DFT results

At the GGA-PBEsol level, CsInF3 [#225] shows a volume of 20.4 Å³/atom.

At the PET-OMAD-S (machine-learned potential) level, Cd2NH [#166] shows a volume of 12.8 Å³/atom.

According to GGA-PBEsol, CuPt-ordered In0.5Al0.5P [#160] (pressurized to 1.5 GPa) has a volume of 22.4 Å³/atom.

At the r2SCAN meta-GGA level, Ag2Al2Se3Te [C2] (-1% biaxial strain in the (001) plane) shows a volume of 25.8 Å³/atom.

According to MACE-MPA-0 (machine-learned potential), Ti3TaIn2 [#123] (pressurized to 5 GPa) has a volume of 18.1 Å³/atom.

According to r2SCAN meta-GGA, Ni5SiAs [#123] (uniaxially strained by +1% along [001]) has a volume of 11.6 Å³/atom.

According to GGA-PBEsol, Ca4HgO5 [#87] has a volume of 13.6 Å³/atom.

According to r2SCAN+D3(BJ), Pt5S3Se5Te2 [#156] (pressurized to 2 GPa) has a volume of 20.0 Å³/atom.

According to GGA-PBEsol, V5Mo2 [#166] has a volume of 13.6 Å³/atom.

According to GGA-PBEsol, ordered Si0.5Ge1.5C3 [#8] has a volume of 10.5 Å³/atom.

According to PET-OMAD-S (machine-learned potential), BaPd2Sn2 [#2] has a volume of 24.5 Å³/atom.

According to DFT-LDA, ordered Sn0.2Si0.8 [#12] has a volume of 22.1 Å³/atom.